Calculations on WMo (Cmme, no. 67) with DFT-LDA yield a DOS within ~0.2 eV of E_F of 0.557 states/eV per atom. With r²SCAN, we obtain for Hf2ZrTiO8 (Pmm2, no. 25) (at 4.5 GPa) (remark: doubtful) an effective mass of electrons of 2.95 m_e. With TPSS, we obtain for La2GaInO6 (R-3, no. 148) a calculated energy gap of 3.85 eV. With rev-vdW-DF2, we obtain for TiMoS4 (P-6m2) a formation energy per atom of -1.17 eV atom⁻¹. Calculations on Mg3Ir (P6_3/mmc, no. 194) (+3% biaxial strain in the (0001) plane) with GGA-PBE yield a DOS within ~0.2 eV of E_F of 0.351 states/eV per atom. Calculations on MgZnAl4O8 (F-43m, no. 216) with MACE-MPA-0 (machine-learned potential) yield a speed of sound (longitudinal, polycrystalline) of 9.033 km/s, an aggregate shear-wave velocity V_S of 4.992 km/s and a θ_D from the mean sound velocity of 775.5 K. Calculations on W2GeSi3 (P2/m) with GGA-PBEsol yield a DOS within ~0.4 eV of E_F of 0.161 states/eV per atom. With GGA-PBE, we obtain for La4AgHgCu2Sb8 (I-42m, no. 121) (-3% uniaxial strain along [001], other dimensions held) a σ (uniaxial, tension positive) of -2.583 GPa. With SevenNet-0 (machine-learned potential), we obtain for SrCd2As2 (P-3m1, no. 164) (on the lattice of SrCd2Sb2) (remark: without LO-TO splitting) a highest-frequency Γ mode without LO–TO splitting of 134 cm^-1. With HSE, we obtain for BaCa2PAs (P4mm, no. 99) a calculated E_g (direct) of 2.551 eV. With revPBE, we obtain for W3Co3Ge2Si (P-6, no. 174) an electronic density of states at the Fermi level N(E_F) of 0.982 states/eV per atom. With AM05, we obtain for rock-salt chromium nitride (remark: not the ground state) a net spin moment of 0.70 μB per atom.